{"compound": "monoclinic zirconia", "space_group": "P21/c, #14", "system": "nitrogen at the oxygen position paired with chlorine at the oxygen position, -1 charge state, spin-1/2, at O sites with 4 and 3 Zr neighbors at average distances of 2.21 and 2.09 Å respectively, near-C1 symmetry", "method": "PBEsol on HSE06 geometries", "spin population summed over all Cl atoms [electrons]": 0.01, "spin population summed over all N atoms [electrons]": 0.00, "spin population summed over all O atoms [electrons]": 0.30, "spin population summed over all Zr atoms [electrons]": 0.68}